{"formula": "Si(100)-2×1 surface saturated with H–Si–Si–OH dimers, all oriented the same way within a row", "case": "O atom (in C3H6O2; bonded to H and C) of reacted EtCOOH (inserted into a surface Si-Si bond), adsorbed at an areal density of 0.85/nm²", "xc": "HSE06 ΔSCF on r2SCAN+rVV10 geometries", "remark": "other products may be lower", "core-level O 1s binding energy (from the vacuum level of the adsorbate-free surface, calibrated to one measured line) [eV]": 537.16}
{"formula": "am-InGaZnO4", "case": "O atom (bonded to 1 In and 2 Ga; 2.50 Å from the defect) at an O vacancy holding two H (charge +2; as one H on metal and a hydroxyl; the missing O was bonded to 3 In and 1 Ga; nearest metals In at 2.1 Å, In at 2.2 Å, Ga at 2.3 Å, In at 2.4 Å and Ga at 3.4 Å)", "xc": "HSE06 on r2SCAN geometries", "remark": "such values missed their lab check; a learned potential made the glass", "quadrupole coupling C_Q of ¹⁷O [MHz]": 6.58}
{"formula": "ceria (cerium dioxide)", "sg": "Fm-3m", "case": "interstitial molybdenum", "xc": "r2SCAN with HSE06 band edges", "remark": "a lower state may be missing; a further charge may be stable", "highest stable charge [e]": 6, "lowest stable charge [e]": 2}
{"formula": "CH3C(CH3)N adsorbate on CoSi2(111), Si-terminated", "xc": "r2SCAN+rVV10//rev-vdW-DF2", "remark": "the same calculation in rev-vdW-DF2 missed its lab check", "formation energy (against CH4(g), NH3(g) and H2(g)) [eV]": 2.02}